DFT-PBEsol predicts that CuAgCa2P2 in P-6m2 has a near-Fermi-level density of states (DOS, window half-width ≈ 0.2 eV) of 0.150 states/eV per atom, a polycrystalline shear modulus in the Voigt-Reuss-Hill approximation of 44.58 GPa, a Hill Young's modulus E_H of 111.5 GPa, an elastic modulus C11 of 174.8 GPa, an elastic modulus C12 of 67.22 GPa and an elastic modulus C13 of 37.41 GPa. PET-OMAD-S (machine-learned potential) gives CaRuSi2 in P4/mmm a ΔH_f of -0.47 eV atom⁻¹. DFT-r2SCAN gives wurtzite CdSe in P63mc (+1.5% uniaxial strain along [11-20]) an a of 4.332 Å, a length of lattice vector c of 7.053 Å, a ρ_calc of 5.484 g/cm3, an average nearest-neighbor distance of 2.656 Å, a min. Se–1NN distance of 2.656 Å and a maximum first-shell Se–neighbour separation r_max of 2.662 Å. Experiment gives unstrained CdSe (P63mc) a = 4.299, c = 7.015 Å (300 K). Experiment gives unstrained CdSe (cadmoselite, wurtzite type, P63mc) a density of 5.66 g/cm³ (X-ray density). PET-OMAD-S+D3(BJ) (machine-learned potential) predicts that NiAs-type magnesium selenide (biaxial ε_∥ = -1.5%, (0001) plane) has an average lattice thermal conductivity at room temperature of 8.040 W m-1 K-1, a phonon thermal conductivity κ_ph in the plane normal to c at room temperature of 7.049 W m-1 K-1, a κ_L,c(300 K) of 10.02 W m-1 K-1 and a Tr(κ_L)/3 at room temperature with zero isotopic mass variance of 8.389 W m-1 K-1.